DFT results

formula	space group	system	method	remark	result
SnGe2Si5	P3m1	Al substituting for Ge (Al_Ge) (next to 1 Ge and 3 Si), 1 of 8 replaced	DFT (PBEsol)	-	density of states N(E) averaged over approximately EF ± 0.4 eV 0.102 states/eV per atom
strontium niobium ruthenium silicide SrNbRu2Si2	P4mm	Bi substituting for Si (Bi_Si) (site 2 of 2), 25% Bi doping	DFT (PBEsol)	-	density of states N(E) averaged over approximately EF ± 0.4 eV 0.602 states/eV per atom
TiIrO4	Cmmm	In substituting for Ir, 1 in 4	DFT (r2SCAN)	-	density of states N(E) averaged over approximately EF ± 0.4 eV 0.353 states/eV per atom
In5GaN3As3	P31m	-	RPBE	-	density of states N(E) averaged over approximately EF ± 0.4 eV 0.202 states/eV per atom
theta-TaN	-	S substituting for N (S_N), 1 of 18 replaced	r²SCAN+SOC	-	density of states N(E) averaged over approximately EF ± 0.4 eV 0.082 states/eV per atom
HfZrSe2Te2	P3m1	neutral Hf vacancy, 24-atom cell	r²SCAN+D3(BJ)	doubtful: the cell, or its vacuum, may be too small for this result	density of states N(E) averaged over approximately EF ± 0.4 eV 0.202 states/eV per atom
Ru2Al3	I4/mmm	Sn substituting for Al (next to 6 Al and 8 Ru), 1 in 15	DFT (PBE)	-	density of states N(E) averaged over approximately EF ± 0.4 eV 0.284 states/eV per atom
marcasite FeTe2	-	Co substituting for Fe (Co_Fe), 25% Co doping	DFT (PBEsol)	doubtful	density of states N(E) averaged over approximately EF ± 0.4 eV 0.472 states/eV per atom
Cu3AsSe4	I-42m	Mn substituting for Cu (Mn_Cu) (site 1 of 2), 1 of 12 replaced	WC	-	density of states N(E) averaged over approximately EF ± 0.4 eV 0.415 states/eV per atom; spin polarization ratio near the Fermi energy 3.86 %; cell spin magnetic moment 3.35 μ_B; maximum spin magnetic moment on a single atom 3.792 μ_B
Ti2ReB2	P4/mbm	neutral B interstitial, 30-atom cell	optB88-vdW	-	density of states N(E) averaged over approximately EF ± 0.4 eV 0.298 states/eV per atom
nickel indium bismuth antimonide Ni6In2BiSb	Pmm2	Mn substituting for Ni (Mn_Ni) (next to 1 Bi, 2 In, 6 Ni and 2 Sb), 8.33% Mn doping	DFT (r2SCAN)	-	density of states N(E) averaged over approximately EF ± 0.4 eV 0.548 states/eV per atom; spin polarization ratio near the Fermi energy -10.62 %; cell spin magnetic moment 4.394 μ_B; maximum spin magnetic moment on a single atom 3.196 μ_B
tantalum niobium carbide Ta2Nb4C3	P-3m1	Mn substituting for Ta (Mn_Ta), 25% Mn doping	DFT (PBEsol)	-	density of states N(E) averaged over approximately EF ± 0.4 eV 0.507 states/eV per atom; spin polarization ratio near the Fermi energy 4.40 %; cell spin magnetic moment 0.852 μ_B; maximum spin magnetic moment on a single atom 1.050 μ_B
Ga5AlN4P2	P3m1	O substituting for N (O_N) (site 4 of 4), 25% O doping	DFT (r2SCAN)	-	density of states N(E) averaged over approximately EF ± 0.4 eV 0.111 states/eV per atom
La4Pb3 intermetallic	I-43d	Ag substituting for Pb (Ag_Pb), 1 of 12 replaced	rev-vdW-DF2	-	density of states N(E) averaged over approximately EF ± 0.4 eV 0.814 states/eV per atom
Ta2Si	I4/mcm	As substituting for Si, 12.5% As	DFT (r2SCAN)	-	density of states N(E) averaged over approximately EF ± 0.4 eV 0.550 states/eV per atom
GaBPAs	R3m	-	DFT (PBEsol)	-	density of states N(E) averaged over approximately EF ± 0.4 eV 0.108 states/eV per atom
cobalt nickel silicide CoNiSi4	R-3m	Ru substituting for Co (Ru_Co), 1 of 4 replaced	DFT (LDA)	-	density of states N(E) averaged over approximately EF ± 0.4 eV 0.235 states/eV per atom
titanium tantalum niobium silicide Ti2TaNbSi8	Cm	neutral vacant Si site (Va_Si) (site 2 of 6), 24 atoms per supercell	DFT (LDA)	-	density of states N(E) averaged over approximately EF ± 0.4 eV 0.306 states/eV per atom
tantalum selenide Ta2Se	P4/nmm	S substituting for Se (S_Se), 1 of 8 replaced	r²SCAN+D3(BJ)	-	density of states N(E) averaged over approximately EF ± 0.4 eV 0.508 states/eV per atom
Mg2Pb	Fm-3m	Al substituting for Pb, 25% Al	DFT (r2SCAN)	-	density of states N(E) averaged over approximately EF ± 0.4 eV 0.239 states/eV per atom
D023 HfAl3	I4/mmm	-	DFT (PBE)	-	density of states N(E) averaged over approximately EF ± 0.4 eV 0.285 states/eV per atom
chromium nitride CrN	I4/mmm	O substituting for N (O_N), 1 of 16 replaced	r²SCAN+rVV10	doubtful	density of states N(E) averaged over approximately EF ± 0.4 eV 0.113 states/eV per atom
fluorite-type CoSi2	Fm-3m	neutral Si interstitial, 48-atom cell	DFT (LDA)	-	density of states N(E) averaged over approximately EF ± 0.4 eV 0.260 states/eV per atom
B1 CdO	-	In substituting for Cd (In_Cd), 12.5% In doping	DFT (PBEsol)	-	density of states N(E) averaged over approximately EF ± 0.4 eV 0.061 states/eV per atom